Task: estimate the HSE06 result for a near-interface V_O–H complex for SiO2 on polar-face 4H-SiC (depth 0.7 Å from interface 2 into amorphous SiO2, 4H-SiC C face (000-1)) (remark: one site in one model).
Answer: net spin polarization N↑ − N↓ in charge state +1 0.00 Bohr magnetons, nearest-neighbour distance of the H atom (H–C), q = +1 1.100 Å and IAO charge of the H atom, charge state +1 0.17 e